First-principles data

- CrTiN2 in R-3m: r²SCAN density of states within about 0.4 eV of the Fermi level 0.258 states/eV per atom, spin polarisation near the Fermi level -63.91 %, largest spin moment on one atom 2.229 μB
- monoclinic W2GeSi3 in Cm, No. 8, Ga on the Ge site (Ga_Ge), Ga doping level: 16.7%: LAK density of states within about 0.4 eV of the Fermi level 0.164 states/eV per atom
- Zr3TiN4 in P4/mmm, neutral Zr vacancy (site 2 of 2), under +0.75% of biaxial strain in the (001) plane, 32-atom cell: r²SCAN+SOC density of states within about 0.4 eV of the Fermi level 0.294 states/eV per atom
- trigonal WTaS3Se in P3m1, No. 156: r²SCAN+D3(BJ) density of states within about 0.4 eV of the Fermi level 0.324 states/eV per atom
- Heusler MnCo2Si in Fm-3m, No. 225, Ge on the Si site (Ge_Si), 1/8 substitution: PBEsol density of states within about 0.4 eV of the Fermi level 0.389 states/eV per atom, net spin moment of the cell 40 μB, largest spin moment on one atom 2.960 μB
- trigonal Co2NiSi6 in P-3m1, No. 164, neutral Co on the Si site (Co_Si) (next to 4 Co), 36-site supercell: vdW-DF-cx density of states within about 0.4 eV of the Fermi level 0.339 states/eV per atom, spin polarisation near the Fermi level -2.66 %, net spin moment of the cell 0.912 μB, largest spin moment on one atom 0.696 μB
- tetragonal RbAu4In2 in I4/mcm, No. 140, Sr on the Rb site (Sr_Rb), 1/4 substitution: PBEsol density of states within about 0.4 eV of the Fermi level 0.344 states/eV per atom
- orthorhombic TiNbGe2 in Amm2, No. 38, Ag on the Ti site (Ag_Ti), Ag doping level: 25%: PBEsol density of states within about 0.4 eV of the Fermi level 0.644 states/eV per atom
- InB3P2Sb2 in Pm, Se substituting for Sb (3-fold site), 25% Se: PBE density of states within about 0.4 eV of the Fermi level 0.243 states/eV per atom
- hexagonal MgCo6Si2Ge4 in P-6m2, No. 187: RPBE density of states within about 0.4 eV of the Fermi level 0.513 states/eV per atom
- trigonal NbSi3C4 in P3m1, No. 156, Al on the Si site (Al_Si) (site 2 of 3), 1/12 substitution: r²SCAN (remark: doubtful: the average over energy may be far from the value at the Fermi level itself, and can even change the other way) density of states within about 0.4 eV of the Fermi level 0.225 states/eV per atom
- orthorhombic Zr2NbCN2 in Imm2, No. 44, O on the N site (O_N) (site 1 of 2), O doping level: 10%: PBEsol density of states within about 0.4 eV of the Fermi level 0.351 states/eV per atom